| formula | space group | case | method | remark | result |
|---|---|---|---|---|---|
| theta-Al2O3 | C2/m | Ge migration by the vacancy mechanism, path: the lowest for long-range travel along one line, on Al's site, paired with a vacancy of Al, charge -2 | r²SCAN | not checked against measurements | migration energy Em at ΔV/V0 = -1.5% (hydrostatic) 2.963 eV; migration energy Em at ΔV/V0 = +1.5% (hydrostatic) 3.030 eV; migration barrier Em (ε_biaxial = -2%, (001) plane) 2.973 eV; migration barrier Em (ε_biaxial = +2%, (001) plane) 2.879 eV; activation energy for migration with uniaxial stress along [100] giving -1% strain 2.911 eV; activation energy for migration with uniaxial stress along [100] giving +1% strain 3.066 eV |
| hafnon (HfSiO4) | - | Cu diffusing interstitially, path: the lowest for long-range travel along one line, charge +2 | r²SCAN | the supercell may bias an open shell's anisotropy; not checked against measurements | migration energy Em at ΔV/V0 = -1.5% (hydrostatic) 0.340 eV; migration energy Em at ΔV/V0 = +1.5% (hydrostatic) 0.309 eV; migration barrier Em (ε_biaxial = -2%, (001) plane) 0.380 eV; migration barrier Em (ε_biaxial = +2%, (001) plane) 0.273 eV; lowest migration barrier over all orientations with uniaxial stress along [100] giving -1% strain 0.359 eV; lowest migration barrier over all orientations with uniaxial stress along [100] giving +1% strain 0.333 eV |
| bixbyite In2O3 | - | V_{In}-mediated Ga_{In} diffusion, path: the lowest for long-range travel, charge -3 | r²SCAN | a rival form or path lies close; not checked against measurements | migration energy Em at ΔV/V0 = -1.5% (hydrostatic) 1.896 eV; migration energy Em at ΔV/V0 = +1.5% (hydrostatic) 1.902 eV; migration energy at -2% biaxial strain in the (001) plane for the most favorable orientation 1.694 eV; migration energy at +2% biaxial strain in the (001) plane for the most favorable orientation 1.690 eV; lowest migration barrier over all orientations with uniaxial stress along [110] giving -1% strain 1.841 eV; lowest migration barrier over all orientations with uniaxial stress along [110] giving +1% strain 1.835 eV |
| zinc-blende SiGe | F-43m | H migration by the interstitial mechanism, an ordered alloy, path: the lowest for long-range travel, charge -1 | r²SCAN | not checked against measurements | migration energy Em at ΔV/V0 = -1.5% (hydrostatic) 0.859 eV; migration energy Em at ΔV/V0 = +1.5% (hydrostatic) 0.863 eV; migration energy at -2% biaxial strain in the (001) plane for the most favorable orientation 0.829 eV; lowest migration barrier over all orientations with uniaxial stress along [110] giving -1% strain 0.840 eV |
| 4H-SiC | P63mc, no. 186 | V_{Si}-mediated Ga_{Si} diffusion, path: the lowest for long-range travel within one plane, charge -1 | r²SCAN | a rival form or path lies close; the pair may not be bound; the supercell may bias an open shell's anisotropy; not checked against measurements | migration energy Em at ΔV/V0 = -1.5% (hydrostatic) 5.041 eV; migration energy Em at ΔV/V0 = +1.5% (hydrostatic) 4.582 eV; migration barrier Em (ε_biaxial = -2%, (001) plane) 5.479 eV; migration barrier Em (ε_biaxial = +2%, (001) plane) 4.278 eV; lowest migration barrier over all orientations with uniaxial stress along [100] giving -1% strain 4.974 eV; lowest migration barrier over all orientations with uniaxial stress along [100] giving +1% strain 4.716 eV |
| ordered Hf0.5Zr0.5O2 | Pc, no. 7 | Pt diffusing interstitially, an ordered alloy, path: the lowest for long-range travel along one line, charge 0 | r²SCAN | a rival form or path lies close; not checked against measurements | migration energy Em at ΔV/V0 = -1.5% (hydrostatic) 0.874 eV; migration energy Em at ΔV/V0 = +1.5% (hydrostatic) 0.861 eV; migration barrier Em (ε_biaxial = -2%, (001) plane) 1.119 eV; migration barrier Em (ε_biaxial = +2%, (001) plane) 0.656 eV; activation energy for migration with uniaxial stress along [100] giving -1% strain 0.952 eV; activation energy for migration with uniaxial stress along [100] giving +1% strain 0.789 eV |
| wurtzite AlN | - | V_{Al}-mediated Sn_{Al} diffusion, path: the lowest for long-range travel within one plane, charge -2 | r²SCAN | a rival form or path lies close; not checked against measurements | migration energy Em at ΔV/V0 = -1.5% (hydrostatic) 2.718 eV; migration energy Em at ΔV/V0 = +1.5% (hydrostatic) 2.703 eV; migration barrier Em (ε_biaxial = -2%, (001) plane) 2.654 eV; migration barrier Em (ε_biaxial = +2%, (001) plane) 2.703 eV; lowest migration barrier over all orientations with uniaxial stress along [100] giving -1% strain 2.686 eV; lowest migration barrier over all orientations with uniaxial stress along [100] giving +1% strain 2.685 eV |
| monoclinic HfO2 | P21/c, no. 14 | Mg diffusing interstitially, path: the lowest for long-range travel within one plane, charge +2 | r²SCAN | a rival form or path lies close; not checked against measurements | migration energy Em at ΔV/V0 = -1.5% (hydrostatic) 2.957 eV; migration energy Em at ΔV/V0 = +1.5% (hydrostatic) 2.518 eV; migration barrier Em (ε_biaxial = -2%, (001) plane) 2.942 eV; migration barrier Em (ε_biaxial = +2%, (001) plane) 2.511 eV; activation energy for migration with uniaxial stress along [100] giving -1% strain 2.811 eV; activation energy for migration with uniaxial stress along [100] giving +1% strain 2.675 eV |
| wurtzite GaN | - | V_{Ga}-mediated Sn_{Ga} diffusion, path: the lowest for long-range travel within one plane, charge -2 | r²SCAN | a rival form or path lies close; not checked against measurements | migration energy Em at ΔV/V0 = -1.5% (hydrostatic) 2.431 eV; migration energy Em at ΔV/V0 = +1.5% (hydrostatic) 2.386 eV; migration barrier Em (ε_biaxial = -2%, (001) plane) 2.452 eV; migration barrier Em (ε_biaxial = +2%, (001) plane) 2.313 eV; lowest migration barrier over all orientations with uniaxial stress along [100] giving -1% strain 2.407 eV; lowest migration barrier over all orientations with uniaxial stress along [100] giving +1% strain 2.376 eV |
| 3C-GaP | - | As diffusing interstitially, path: the lowest for long-range travel, charge -1 | r²SCAN | a rival form or path lies close; not checked against measurements | migration energy Em at ΔV/V0 = -1.5% (hydrostatic) 1.052 eV; migration energy Em at ΔV/V0 = +1.5% (hydrostatic) 1.063 eV; migration energy at -2% biaxial strain in the (001) plane for the most favorable orientation 1.110 eV; migration energy at +2% biaxial strain in the (001) plane for the most favorable orientation 1.110 eV; lowest migration barrier over all orientations with uniaxial stress along [110] giving -1% strain 0.993 eV; lowest migration barrier over all orientations with uniaxial stress along [110] giving +1% strain 1.072 eV |
| β-Si3N4 | - | Sb diffusing interstitially, path: the lowest for long-range travel along one line, charge +1 | r²SCAN | not checked against measurements | migration energy Em at ΔV/V0 = -1.5% (hydrostatic) 0.073 eV; migration energy Em at ΔV/V0 = +1.5% (hydrostatic) 0.076 eV; migration barrier Em (ε_biaxial = -2%, (001) plane) 0.101 eV; migration barrier Em (ε_biaxial = +2%, (001) plane) 0.051 eV; activation energy for migration with uniaxial stress along [100] giving -1% strain 0.086 eV; activation energy for migration with uniaxial stress along [100] giving +1% strain 0.077 eV |
| InGaZnO4 | P2/m, no. 10 | Au diffusing interstitially, with its cations ordered, path: the lowest for long-range travel along one line, charge +1 | r²SCAN | depends on the cell's size; a rival form or path lies close; not checked against measurements | migration energy Em at ΔV/V0 = -1.5% (hydrostatic) 0.942 eV; migration energy Em at ΔV/V0 = +1.5% (hydrostatic) 1.069 eV; migration barrier Em (ε_biaxial = -2%, (001) plane) 0.737 eV; migration barrier Em (ε_biaxial = +2%, (001) plane) 1.292 eV; activation energy for migration with uniaxial stress along [100] giving -1% strain 0.897 eV; activation energy for migration with uniaxial stress along [100] giving +1% strain 1.103 eV |